formula; symmetry; theory; DOS(E_F) [per eV per atom]
monoclinic Ti2PdS4; C2/m, monoclinic; DFT-r2SCAN; 0.23
La8CuGa2; C2/m; DFT-r2SCAN; 0.87
tetragonal Al3Pt4Ca2Si; P-4m2, tetragonal; DFT-r2SCAN; 0.45
triclinic In5Zn3; P-1, triclinic; DFT-r2SCAN; 0.34
rhombohedral Np3NaRb4S8; R-3m, rhombohedral; r²SCAN+rVV10; 0.25
rhombohedral Ga2Zn2Pt2Sc; R-3m, rhombohedral; DFT-r2SCAN; 0.47
cubic Zn4ScY; F-43m, cubic; DFT-r2SCAN; 0.64
tetragonal Pd15Mn4Sc; P4/mmm, tetragonal; DFT-r2SCAN; 0.74
hexagonal Sn2Al3PdSc3; P-62m, hexagonal; DFT-r2SCAN; 0.45
YSc2Zn3; P4/mmm; DFT-r2SCAN; 0.84
Zr4NiPd; Cmmm; DFT-r2SCAN; 0.69
cubic Ga2Pd6Ca3; Im-3m, cubic; DFT-r2SCAN; 0.39